When ScSBr (P3m1) is calculated with r2SCAN+rVV10, the formation energy is -2.05 eV per atom. We ran r²SCAN on Y2Se3S (Pc) and found that its density is 5.49 g/cm³, its energy above competing phases is 54 meV/atom and its cohesive energy is 4.97 eV/atom. We ran r²SCAN on Mo4TcGeB2 (I4/mcm) and found that its volume is 12.7 Å³ per atom. We ran r2SCAN+rVV10 on KIn3Br4 (Pm-3m) and found that its density is 4.17 g/cm³, its energy above competing phases is 53 meV/atom and its cohesive energy is 2.85 eV/atom.